amorphous Si3N4 with 4.3 NH2 and 4.3 NH per nm², surface Si atom (bonded to 4 N, and to O of the adsorbate; 1.7 Å below the adsorbate-free surface's top heavy atom) beside intact adsorbed butanal, coverage 0.86 per nm² by r2SCAN+rVV10 (remark: one small patch, and a learned potential made the glass; the surface is metastable, as it has a lower form; at best metastable, as a reacted form is lower) -> minimum Si–N bond length 1.75 Å, largest bond length d(Si–N) 1.92 Å, Si–O bond length to the adsorbate 1.76 Å